Computed values

Compound & Space group & Case & Theory & Result \\
\hline
SrCo$_2$Al$_9$ & P6/mmm, #191 & Fe$_{\mathrm{Co}}$ center, substituted fraction x = 1/4 & HSE06 & substitution energy E$_{sub}$ 1.4 eV \\
Mg$_3$Pt$_3$Al$_2$ & P6$_3$/mcm, #193 & Cd$_{\mathrm{Al}}$ center, substituted fraction x = 1/8 & r2SCAN & lattice parameter a 7.647 angstrom; c lattice constant 5.282 angstrom; average nearest-neighbor distance at the 8-coordinate dopant site 2.779 angstrom; per-atom volume change ΔV/V$_0$ 1.648 % \\